DFT results

Compound; System; Theory; Remark; Lower limit of the common logarithm of the W(110)-to-SiOCH uptake-rate ratio at 150 °C; Lower limit of the common logarithm of the W(110)-to-SiOCH uptake-rate ratio at 250 °C; Lower limit of the common logarithm of the W(110)-to-SiOCH uptake-rate ratio at 350 °C; Upper limit of log10 of the uptake rate on W(110) over that on SiOCH at 150 °C; Upper limit of log10 of the uptake rate on W(110) over that on SiOCH at 250 °C; Upper limit of log10 of the uptake rate on W(110) over that on SiOCH at 350 °C
adsorbate-free W(110) against model SiOCH (methylated a-SiO2, 2.8 Si-bound CH3 and 1.4 OH per square nanometre); "initial uptake of pentakis(dimethylamido)tantalum after the inhibitor (dimethylamino)trimethylsilane (100 Pa; a layer with a one-molecule gap in each cell wherever it stays, which leaves SiOCH with none), precursor pressure at the surface 10 Pa"; transition-state theory on rev-vdW-DF2//r2SCAN+rVV10 (no better than guessing on published processes); "this method missed its lab check on sticking probabilities; first steps on ideal surfaces, not a film's selectivity; one patch of a glass that a learned potential made; the limits are for a further step that takes 1 s or no time; the slab may have a lower form; this approach missed its lab check on selectivity; uptake on W(110) is rough"; -11.4; -13.5; -14.7; -8.9; -9.1; -9.1